Computed values

Compound; Space group; Functional; Remark; ΔH_mix relative to Ag2HgSnS4 (I-42m) and Ag2HgSnSe4 (I-42m) [meV per atom]
Ag2HgSnSe2S2; C2; r²SCAN+D3(BJ); -; -0.836
Ag2HgSnSe3S; Cm; PBEsol+D3; doubtful: it includes the strain energy of another functional's geometry; -0.057